{"compound": "aqueous conversion of [Hf(C2H4NO2)(OH)5]²⁻ (pentagonal bipyramidal, singlet, ligand bound by 1 amine N and 1 carboxyl O) to [Hf(C2H4NO2)(OH)5]²⁻ (octahedral, singlet, ligand bound by 1 amine N)", "system": "ligand, in any protonation state: glycinate", "method": "r2SCAN-D4/SMD//B3LYP-D4 with no outer waters", "remark": "not checked against measurements", "standard-state Gibbs free energy change (25 °C) [kJ/mol]": 7.4}
{"compound": "a free-standing (100) film of 4 cation layers cut from α-PbO2-type (Pbcn) SnO2", "system": "indexed on a 4.7 × 5.7 × 5.2 Å cell, bare", "method": "r2SCAN+rVV10", "remark": "the same calculation in HSE06 missed its lab check; the k-mesh can miss a band edge", "ionization energy from the bulk VBM averaged over both surfaces [eV]": 8.95}